We ran r2SCAN+rVV10 on Sn_{Al} (site 3 of 3) in In₃Al₃PAs₅ (space group R3) (1 out of 6) (remark: doubtful) and found that its net spin moment of the cell is 0.250 μB and its largest spin moment on one atom is 0.041 μB.
We ran LDA on a neutral Re interstitial in Rb2ReBr6 (space group Fm-3m) (36-atom cell) (remark: not the ground state; doubtful: the moment doesn't fit the electron count, so bands are partly filled on this k-mesh) and found that its net spin moment of the cell is 8.307 μB and its largest spin moment on one atom is 1.994 μB.